DFT results

rhombohedral BaPdZnAl (#160), (112̄0) surface, slab thickness = 4.4 Å
functional: DFT (PBEsol)
work function: 3.24 eV

hexagonal Y₆MnSn₂ (#189), (101̄0) surface, slab thickness = 14.0 Å
functional: HISS
work function: 3.13 eV

tetragonal RuIrCu (#129), (100) surface, slab thickness = 10.7 Å
functional: hybrid DFT (HSE06)
work function: 4.55 eV

cubic Cs₂TaI₆ (#225), (111) surface, slab thickness = 19.7 Å
functional: DFT (r2SCAN)
work function: 3.82 eV

trigonal SrMgZn₂Si₂ (#164), (112̄0) surface, slab thickness = 6.3 Å
functional: WC
work function: 4.03 eV

Sc₂SiS, (112̄0)-oriented slab, thickness ≈ 7 Å, indexed as {110} in the underlying cubic cell, Y substituted for the outermost Sc
functional: HSEsol+SOC
work function: 3.65 eV

orthorhombic Nb₃Pd (#65), (010) surface, slab thickness = 4.4 Å
functional: HSE12s
work function: 4.28 eV

orthorhombic Sc₃RhCo₂Ge₃ (#38), (010) surface, slab thickness = 16.6 Å
functional: r²SCAN+rVV10
work function: 3.76 eV

Ge2Si2C (Cm), (010) surface, 5.4 Å film
functional: DFT-LDA
work function: 5.23 eV

Ba₇Sr₄Ca, (101̄0)-oriented slab, around 12 Å in thickness, indices relative to the ordered structure's axes, outermost Ba exchanged for Rb
functional: DFT (r2SCAN)
work function: 2.20 eV

Zr₂Ge, (100)-oriented slab, about 8 Å thick, with silicon in place of the outermost germanium
functional: DFT (PBEsol)
work function: 3.57 eV

tetragonal PdAgZn₂ (#123), (110) surface, slab thickness = 6.0 Å
functional: hybrid DFT (HSE06)
work function: 4.38 eV